cubic Co3AgN (space group Pm-3m, no. 221) | r2SCAN meta-GGA | bulk modulus: 201 GPa
orthorhombic Mo16Ni31Ir (space group Fmm2, no. 42) | r2SCAN meta-GGA | shear modulus: 103 GPa | Young's modulus: 273 GPa
trigonal CoIn16Si15O48 (space group P312, no. 149) | HSE06 hybrid DFT | formation energy: -2.17 eV/atom
rhombohedral CdAlSbSe (space group R3m, no. 160), (11-20) surface plane | r2SCAN meta-GGA | ionization energy: 5.36 eV